We ran PBE0-D3(BJ) on the gas-phase reaction IrHBr2 → IrBr + HBr (remark: not checked against measurements; spin-orbit coupling is treated only roughly) and found that its molar enthalpy of reaction, Δ_rH_m, at 298 K is 261.8 kJ/mol and its ΔS(298 K, 1 bar) for the reaction is 126 J/(mol K).
When the gas-phase oxidative addition of HCl to Ir(acac) to give IrH(acac)Cl (acac: acetylacetonate) is calculated with PBE0-D3(BJ)//ωB97X-D3(BJ) (remark: the same calculation in ωB97M-V missed its lab check on transition metals' reaction enthalpies), the H(products) − H(reactants) at 298 K is -248.9 kJ/mol.
When the gas-phase reaction InEtCl2 → InHCl2 + C2H4 is calculated with r²SCAN-D4//PBE0-D3(BJ) (remark: not checked against measurements), the molar enthalpy of reaction, Δ_rH_m, at 298 K is 119.5 kJ/mol.
We ran ωB97M-V//PBE0-D3(BJ) on the gas-phase reaction Ta(NEtMe)5 → Ta(NHMe)(NEtMe)4 + C2H4 (remark: not checked against measurements) and found that its molar enthalpy of reaction, Δ_rH_m, at 298 K is 71.7 kJ/mol, its G(products) − G(reactants) at 298 K and 1 bar is 16 kJ/mol, its G(products) − G(reactants) at 500 K and 1 bar is -21 kJ/mol and its G(products) − G(reactants) at 700 K and 1 bar is -57 kJ/mol.
When the gas-phase oxidative addition RhCp + NH3 → RhH(NH2)Cp is calculated with PW6B95-D3(BJ)//ωB97X-D3(BJ) (remark: the same calculation in ωB97M-V missed its lab check on transition metals' reaction enthalpies), the H(products) − H(reactants) at 298 K is -108.0 kJ/mol.
We ran PW6B95-D3(BJ)//ωB97X-D3(BJ) on the gas-phase reaction Si(CH3)3(OCH3) + SiH3OH → Si(CH3)3(OSiH3) + CH3OH (second reactant: a molecular model of a lone silanol, in its smallest model; surface modeled: silica) (remark: not checked against measurements) and found that its H(products) − H(reactants) at 298 K is -19.5 kJ/mol.
We ran CCSD(T)//ωB97X-D3(BJ) on the gas-phase reaction CH3C(O)OH + cyclo[OSiH2OSiH2] → CH3C(O)OSiH2OSiH2OH (second reactant: a molecular model of a siloxane ring of two Si; surface modeled: silica) (remark: not checked against measurements) and found that its H(products) − H(reactants) at 298 K is -136.2 kJ/mol.
When the gas-phase reaction W(NEtMe)5 → WH(NEtMe)4 + MeN=CHMe is calculated with r²SCAN-D4//PBE0-D3(BJ) (remark: not checked against measurements), the molar enthalpy of reaction, Δ_rH_m, at 298 K is 109.3 kJ/mol.
When the gas-phase reaction SiH3Cl + H2O → SiH2Cl(OH) + H2 is calculated with CCSD(T)//PBE0-D3(BJ), the molar enthalpy of reaction, Δ_rH_m, at 298 K is -90.4 kJ/mol.
When MoO₂I₂ + Zn(C₂H₅)₂ → MoO₂(C₂H₅)I + Zn(C₂H₅)I (gas-phase ligand exchange) is calculated with ωB97M-V//ωB97X-D3(BJ) (remark: not checked against measurements), the H(products) − H(reactants) at 298 K is -72.1 kJ/mol, the reaction Gibbs energy ΔrG at 100 °C and 1 bar is -74.5 kJ/mol, the reaction Gibbs energy ΔrG at 200 °C and 1 bar is -75.3 kJ/mol, the reaction Gibbs energy ΔrG at 300 °C and 1 bar is -76.0 kJ/mol and the reaction Gibbs energy ΔrG at 400 °C and 1 bar is -76.8 kJ/mol.
When the gas-phase reaction Al(N(CH3)2)(CH3)2 → Al(CH3)2 + N(CH3)2 is calculated with PBE0-D3(BJ) (remark: not checked against measurements), the 298 K enthalpy of reaction is 376.2 kJ/mol and the reaction entropy change, ΔSr, at 298 K and 1 bar is 187 J/(mol K).
We ran PBE0-D3(BJ)//ωB97X-D3(BJ) on the gas-phase reaction Ru(dmbd)(CO)2 + Si(OH)(NH2)3 → RuH(OSi(NH2)3)(dmbd)(CO)2 (second reactant: a molecular model of a silanol on nitride; surface modeled: silicon nitride; dmbd: 2,3-dimethylbutadiene) (remark: not checked against measurements; the new group bends back onto the metal, which a surface may not allow; the path may end in a higher isomer of the product) and found that its H(products) − H(reactants) at 298 K is -16.9 kJ/mol.
We ran ωB97M(2)//PBE0-D3(BJ) on the gas-phase reaction Al(CH3CH(CH2)CH3)2(CH3O) → Al(CH3CH(CH2)CH3)(CH3O) + CH3CH(CH2)CH3 (remark: not checked against measurements) and found that its 298 K enthalpy of reaction is 331.9 kJ/mol.
We ran PBE0-D3(BJ) on the gas-phase reaction SiCl3N(CH3)2 → SiCl3N(CH2)(CH3) + H (remark: not checked against measurements) and found that its 298 K enthalpy of reaction is 377.4 kJ/mol and its reaction entropy change, ΔSr, at 298 K and 1 bar is 133 J/(mol K).
When the gas-phase reaction Ru(tmm)(CO)2 + SiH3NHSiH3 → RuH(N(SiH3)2)(tmm)(CO)2 (second reactant: a molecular model of an imide bridge; surface modeled: silicon nitride; tmm: trimethylenemethane) is calculated with PBE0-D3(BJ)//ωB97X-D3(BJ) (remark: not checked against measurements; the pair has a much lower bound form, so the molecule may stay on the site instead; a species has a lower, rearranged form; a species is a high-lying triplet, not what would really form), the H(products) − H(reactants) at 298 K is 152.0 kJ/mol.
We ran optB88-vdW//PBE0-D3(BJ) on the gas-phase reaction SiCl3CH2CHCH2 → SiCl3CHCHCH2 + H (remark: not checked against measurements) and found that its 298 K enthalpy of reaction is 345.5 kJ/mol.